Computed values

r2SCAN+rVV10 predicts that the actinium telluride Ac₂Te₃ in Fddd (spin polarization neglected) has a theoretical band gap of 1.8 eV.